First-principles data

Crystal; Case; Method; Remark; 0 K thermochemical threshold energy [eV]
gas-phase dissociative electron attachment e⁻ + NbEtCl4 → NbCl4⁻ + C2H5; -; B2GP-PLYP-D3(BJ)//ωB97X-D3(BJ); not checked against measurements; -0.83
gas-phase dissociative electron attachment e⁻ + MgH(OMe) → MgH⁻ + OCH3; -; PBE0-D3(BJ)//ωB97X-D3(BJ); not checked against measurements; 3.07
reaction Pt(CO)2(OH2)(g) + e⁻ → Pt(CO)(OH2)(g) + CO⁺(g) + 2e⁻; -; ωB97M-V//ωB97X-D3(BJ); not checked against measurements; 15.07
dissociative electron attachment to gas-phase YCl3(PH3) yielding Cl⁻ and YCl2(PH3); -; CCSD(T)//ωB97X-D3(BJ); not checked against measurements; 2.31
F⁻ + Si(OSiH3)⁺ ion-pair channel of gas-phase SiF(OSiH3) under electron impact; -; B2GP-PLYP-D3(BJ)//ωB97X-D3(BJ); not checked against measurements; 9.32
the gas-phase dissociative ionization e⁻ + BMe3(OH2) → BMe2(OH2) + CH3⁺ + 2 e⁻; -; ωB97M-V//ωB97X-D3(BJ); not checked against measurements; 14.08
O⁻ + AsF3⁺ ion-pair channel of gas-phase AsOF3 under electron impact; -; PBE0-D3(BJ)//ωB97X-D3(BJ); not checked against measurements; 13.51
gas-phase dissociative electron attachment e⁻ + SnMe3(OSiH3) → SnMe2(OSiH3)⁻ + CH3; -; r2SCAN-D4//ωB97X-D3(BJ); not checked against measurements; 0.53
the gas-phase ion-pair formation e⁻ + SbH2Cl → SbHCl⁺ + H⁻ + e⁻; -; ωB97M-V//ωB97X-D3(BJ); not checked against measurements; 10.38
gas-phase dissociative electron attachment e⁻ + MnCp(NH2) → MnCp⁻ + NH2; -; r2SCAN-D4//ωB97X-D3(BJ); not checked against measurements; 2.78
dissociative ionization of gaseous IrO3 into IrO2 + O⁺ + 2 e⁻ by electron impact; -; B2GP-PLYP-D3(BJ)//ωB97X-D3(BJ); "not checked against measurements; the double hybrid and the other functionals disagree; spin-contaminated"; 17.26
gas-phase dissociative electron attachment e⁻ + n-C3F7OCH3 → C2F5 + CH3OCF2⁻ (rearranged); parent molecule: heptafluoropropyl methyl ether; r2SCAN-D4//ωB97X-D3(BJ); not checked against measurements; -0.24